Calculated properties

reaction Ni(iPr-dad)2(g) + 2/3 Si3H8(g) → NiSi2(s) + 4 CH3C(CH2)NH2(g) + 2 C2H4(g) + 2/3 H2(g), iPr-dad: 1,4-diisopropyl-1,4-diazabutadiene
functional: optB88-vdW//rev-vdW-DF2
remark: this method missed its lab check, putting depositions too far uphill
ΔE_el for the reaction: 0.85 eV
reaction free energy at 200 °C with each gas at 1 bar: -3.19 eV
reaction free energy at 300 °C with each gas at 1 bar: -4.03 eV
reaction free energy at 400 °C with each gas at 1 bar: -4.86 eV

β-Si3N4 (P63/m), H_i, in the q = -1 charge state
functional: HSE06
remark: its small supercell probably lowers the symmetry
H–N distance (4th nearest N atom): 2.11 Å
spring constant along the line from hydrogen to the 4th closest nitrogen atom: 5.0 eV/Å²
H–N distance (5th nearest N atom): 2.12 Å
spring constant along the line from hydrogen to the 5th closest nitrogen atom: 3.9 eV/Å²
d(H–Si) for the 3rd nearest Si atom: 2.24 Å
H–Si stretching force constant for the 3rd nearest Si atom: -0.4 eV/Å²

SiCl2N(C(CH3)(NCH3))(CH3) adsorbed on Ni/Si-terminated NiSi(111)
functional: rev-vdW-DF2
remark: this method missed its lab check
formation energy relative to CH4(g), NH3(g), SiH4(g), HCl(g) and H2(g): -0.05 eV

amorphous phase of In-Ga-Zn-O with 3:1:2 cation stoichiometry, Zn atom (bonded to 4 O; 3.63 Å from the defect) at interstitial H (charge +1; as a hydroxyl; nearest metals Zn at 2.4 Å, In at 2.5 Å, Ga at 2.6 Å, Ga at 2.9 Å and In at 2.9 Å)
functional: r²SCAN
remark: not checked against measurements; a learned potential made the glass; includes a lasting rearrangement of the glass; without the cell's charged background, about 0.2 eV higher per unit of positive charge; with the core hole its sign may differ
Zn 1s binding energy shift in the initial-state approximation, relative to the Zn mean in the pristine film: 0.26 eV
initial-state contribution to the Zn 1s binding energy shift, referenced to the same atom with no defect present: 0.07 eV

gallium nitride (GaN), Ru_i, spin-polarized, total moment 0 μB at charge state +2 and 1 μB at charge state +1
functional: HSE06
remark: one charge is never the lowest (negative U); such values missed their lab check
reorganisation energy λ for q = +2, starting at the q = +1 equilibrium geometry: 0.96 eV
Huang–Rhys factor on the q = +2 potential energy surface, starting from the q = +1 structure: 26
effective phonon energy ħΩ in charge state +2, along the +2/+1 configuration coordinate: 33 meV
effective phonon energy ħΩ in charge state +1, along the +2/+1 configuration coordinate: 30 meV
PL FWHM (0 K, hole capture, initial charge +1): 0.46 eV

ordered Sc0.125Al0.875N (Cm), As_N, ordered alloy, Wyckoff position 2a, coordinated by 4 Al at an average distance of 1.94 Å
functional: HSE06
nearest-neighbor As-Al distance (charge state 0): 2.29 Å
arsenic displacement from the lattice site in the 0 charge state: 0.07 Å

amorphous In-Ga-Zn oxide (In:Ga:Zn = 1:4:1), O vacancy (charge +1; the missing O was bonded to 1 Ga and 2 Zn; nearest metals Zn at 1.6 Å, Ga at 2.0 Å, Zn at 2.2 Å, Ga at 3.2 Å and In at 3.6 Å)
functional: LAK on r2SCAN geometries
remark: not checked against measurements; a learned potential made the glass; this form is never the stable one in HSE06
standard deviation σ of the entire In, Ga and H hyperfine pattern in ESR: 34.2 mT
standard deviation of the full EPR spectrum due to In, Ga and H hyperfine splittings excluding the largest-contributing nucleus: 9.1 mT
spin PR (fraction of the ~170-atom supercell): 0.048

Mo self-diffusion along the coincidence interface of Mo(110) with bcc Ta(110), 9:8 lattice match, 19.5° rotation, strains of 1.1% and 1.1% in Ta
functional: RPBE
remark: the same calculation in r2SCAN missed its lab check; an idealized interface; metastable, as the host can rebuild around the defect; an atom of the conductor has entered the other material
vacancy formation energy of Mo: 1.76 eV

(0001) face of bare ruthenium, ordered monolayer of the thiol C12H26S (R-SH → RS* + ½ H2, R = dodecyl), surface density 3.97 molecules per nm², 1 in each cell
functional: rev-vdW-DF2
remark: not checked against measurements
per-molecule reaction energy ΔE_r (from the uncoated surface and gaseous reactant, ΔE_r < 0 favorable): -3.13 eV
areal reaction energy ΔE/A (uncoated surface and gas as reference, ΔE < 0 favorable): -12.4 eV/nm²
WF of the uncoated surface: 5.34 eV

In single atom on pristine 1T-phase TiS2 monolayer, free-standing, at the saddle point for penetration through the sheet
functional: r2SCAN+rVV10
sheet distortion energy (E_dist): 5.08 eV

bromine replacing one titanium atom 4.2 Å below the silicon-terminated (021) face of C49-TiSi2, axes a < c < b, Br relaxes off the site
functional: BEEF-vdW on rescaled rev-vdW-DF2 geometries
remark: the same calculation in rev-vdW-DF2 missed its lab check on pure metals; the real surface would probably be partly covered by its own adatoms
Br-for-Ti substitutional energy with μ(Br) = E(HBr, gas) − ½E(H2, gas) and μ(Ti) = E(solid Ti) per atom: 7.08 eV

cubic BAs (F-43m), H_As, neutral, H relaxed off-center, defect concentration 1 × 10²⁰ cm⁻³
functional: HSE06 (partly with r2SCAN force constants) + T-matrix and Boltzmann transport
remark: the same calculation in r2SCAN missed its lab check; from a small supercell, whose images affect the defect strongly
phonon thermal conductivity at 200 K: 140 W/m·K
phonon thermal conductivity at 400 K: 86.6 W/m·K
phonon thermal conductivity at 600 K: 69.6 W/m·K

gas-phase ion-pair formation e⁻ + TeCl(SMe) → TeCl⁻ + SMe⁺ + e⁻
functional: ωB97M-V//ωB97X-D3(BJ)
remark: not checked against measurements
thermochemical threshold E_th(0 K): 9.05 eV

tricarbonyl(1,3-cyclohexadiene)ruthenium adsorbed on diamond(100)-(2×1), with one H on each dimer atom, adsorbed without dissociation, 0.99/nm²
functional: r2SCAN+rVV10
E_def(surface): 0.00 eV
ΔE_def of the adsorbate: 0.00 eV
interaction energy of the deformed adsorbate and surface: -0.52 eV
nonlocal dispersion contribution to the adsorption energy: -0.44 eV

hydroxylated m-HfO2(-111) slab with 2.3 singly coordinated and 2.3 bridge-bonded OH groups per nm² of surface, C atom (bonded to H, 2 C and Ru; one of 5 alike) of intact adsorbed (2,4-dimethylpentadienyl)(ethylcyclopentadienyl)ruthenium, at a coverage of 0.76/nm²
functional: r2SCAN+rVV10
C–H bond length: 1.08 Å
shortest C–C bond length: 1.43 Å
longest C–C bond length: 1.44 Å
C–Ru bond length: 2.17 Å
height along the surface normal, measured from the adsorbate-free slab's topmost heavy atom: 4.4 Å

dissociative attachment process e + NCO → O⁻ + CN in the gas phase, parent molecule: the neutral radical of the isocyanato ligand
functional: r2SCAN-D4//ωB97X-D3(BJ)
remark: not checked against measurements
thermochemical threshold E_th(0 K): 4.73 eV

H/O/TiN(111) with a full O layer on the next-layer N sites and an H:O ratio of 1:3, H sitting on O, reaction Mo(cht)(CO)3 → Mo(cht)(CO)2* + CO (Mo(cht)(CO)3 = tricarbonyl(cycloheptatriene)molybdenum), A = 0.93 nm², P = 10 Pa
functional: transition-state theory on optB88-vdW//r2SCAN+rVV10
remark: not checked against measurements
E_a,des of the gaseous product at 250 °C (Arrhenius): 0.27 eV
log10 of the desorption rate constant of the gaseous product in s⁻¹ at 250 °C: 11.9

alpha-quartz SiO2 (P3221), C_O–Al_Si complex, charge +1, atom: O with 1 C at 1.29 Å and 1 Si at 1.74 Å, 1.3 Å from the defect
functional: r²SCAN
net Bader charge on O in the ground state: -1.30 e
O Bader charge variation ΔQ with respect to the perfect lattice: 0.32 e

indium gallium zinc oxide (InGaZnO4) (P2/m), O_i, no cation disorder, net spin moment per supercell 0 μB in charge state +2 and 1 μB in charge state +1
functional: DD-r2SCAN
offset ΔQ of the potential energy curve minima for charge states +2 and +1: 9.40 amu^½ Å
ΔR_max between charge states +2 and +1: 0.96 Å

Al(N(CH3)2)Cl2/Al3Ti(110) (Al-terminated)
functional: detailed balance with unit sticking on RPBE//rev-vdW-DF2
remark: the same calculation in rev-vdW-DF2 missed its lab check on binding energies
lg(k_des/s⁻¹) at T = 200 °C: 5.3
lg(k_des/s⁻¹) at T = 300 °C: 7.5
lg(k_des/s⁻¹) at T = 400 °C: 9.0

AlN(0001), with three F for every four top Al atoms, surface Al atom (bonded to F and 3 N; 1.7 Å below the adsorbate-free surface's top heavy atom; one of 4 alike) beside reacted SiCl4 (split into Cl3Si (on F) and Cl (on Al)), coverage 1.00 per nm²
functional: r2SCAN ΔSCF on r2SCAN+rVV10 geometries
remark: its lab check passed, but had no case like this; the slab has an unscreened polarization field; the slab's own field lowers the top's lines by roughly 0.55 eV against the substrate's; its calibration, in a metal, may not carry over; other products may be lower
E_B(Al 2p3/2) (adsorbate-free surface E_vac = 0, calibrated to one experimental line): 79.71 eV

Si-doped o-HfO2 (Pca2₁) at 12.5% of the cation sites, with the dopants layered in successive adjacent cation planes perpendicular to a, relaxed lattice, Hf28Si4O64 simulation cell
functional: r²SCAN
mean static k value at fixed strain: 22.6
static dielectric constant along the long a axis at fixed strain: 18.5
ε_b at fixed strain (static): 23.9
static relative permittivity ε_r along the polar c-axis at constant strain: 25.5

reactant complex of the gas-phase reaction Hf(CH3O)3Cp + cyclo[OSiH2OSiH2] → Hf(OSiH2OSiH2OCH3)(CH3O)2Cp, singlet; second reactant: a molecular model of a siloxane ring of two Si; surface modeled: silica
functional: ωB97X-D3(BJ)
hafnium–oxygen distance for the bond that the reaction cleaves: 2.11 Å
Hf-O Mayer bond order (bond broken by the reaction): 0.53
silicon–oxygen distance for the bond that the reaction cleaves: 1.71 Å
Si-O Mayer bond order (bond broken by the reaction): 1.00
Hf–O separation for the bond created by the reaction: 3.87 Å
hafnium-oxygen bond order from Mayer analysis for the bond that the reaction forms: 0.00

transition state of the gas-phase protolysis Ru(C2H5)Cp(CO)2 + CH3OH → Ru(C2H5)(CH3O)(CO)2 + CpH, reaction path with spin multiplicity 1
functional: ωB97X-D3(BJ)
length of the Ru-C bond being cleaved: 2.55 Å
Ru-C Mayer bond order (breaking bond): 0.67
length of the H-O bond being cleaved: 1.29 Å
H-O Mayer bond order (breaking bond): 0.33
Ru···O separation in the nascent bond: 2.07 Å
forming-bond Ru-O Mayer BO: 0.50

the reaction cyclo[CH(SiI)CHCHCHCH]* → (Cp)* + SiI* on Si-terminated PtSi(011) (axes b < a < c)
functional: rev-vdW-DF2
breaking Si-C bond distance at the TS: 3.29 Å
absolute value of the transition-state imaginary frequency, frozen slab: 61 1/cm
total net Bader charge of the adsorbed species in the TS geometry: -0.24 e
zero-point energy contribution to the forward activation barrier: -0.04 eV

amorphous phase of In-Ga-Zn-O with 4:2:3 cation stoichiometry, O atom (bonded to 1 In and 2 Zn; 2.88 Å from the defect) at an O vacancy holding one H (charge -1; as H on metal; the missing O was bonded to 1 In, 1 Ga and 2 Zn; nearest metals In at 1.4 Å, In at 2.1 Å, In at 2.1 Å, Zn at 3.0 Å and Ga at 3.4 Å)
functional: LAK on r2SCAN geometries
remark: such values missed their lab check; a learned potential made the glass; metals trap two of the electrons, and in HSE06 such forms are almost never as stable as charge +1
¹⁷O C_Q: 4.04 MHz

the gas-phase dissociative electron attachment e⁻ + Ir(CO)(PH3) → Ir(PH3)⁻ + CO
functional: r2SCAN-D4//ωB97X-D3(BJ)
remark: not checked against measurements; a ground state's spin is unsure
thermochemical threshold E_th(0 K): 1.90 eV

amorphous In-Ga-Zn oxide (In:Ga:Zn = 1:3:2), O atom (bonded to 2 In, 1 Ga and 1 Zn at 1.85 to 2.32 Å), defect-free, quenched sample 7
functional: LAK on r2SCAN geometries
remark: such values missed their lab check; a learned potential made the glass
¹⁷O C_Q: -2.65 MHz

Sn on B's site beside Cl on N's site in free-standing monolayer h-BN
functional: r2SCAN+rVV10
remark: depends on the cell's size; not checked against measurements
formation energy when neutral (from α-Sn, Cl2 gas, α-B and N2 gas): 6.71 eV

interstitial N in a stack of amorphous HfO2 between Pt(111) electrodes, 0.9 Å from the electrode's outer plane at interface 1, 9.9×10¹³ per cm²
functional: HSE06
remark: one site in one model; run without spin
defect-to-electrode electron transfer (Bader charge analysis): -0.90
q_B(N), the net Bader charge: -0.92 e

CCHCHCHC adsorbed on the (010) surface of ScSi with mixed Sc/Si termination (lattice parameters c < a < b)
functional: rev-vdW-DF2
closest C(ads)–Si(surf) contact: 1.99 Å
closest C(ads)–Sc(surf) contact: 2.11 Å
longest C–C bond in the adsorbed species: 1.44 Å
longest C-H bond length in the adsorbate: 1.11 Å

one Sn-for-Si substitution 4.2 Å deep in TaSi2(10-12) with Si termination
functional: r2SCAN+rVV10 on rescaled rev-vdW-DF2 geometries
remark: the same calculation in rev-vdW-DF2 missed its lab check on pure metals
Sn-for-Si substitution energy vs. α-Sn(s) and Si(s): 1.73 eV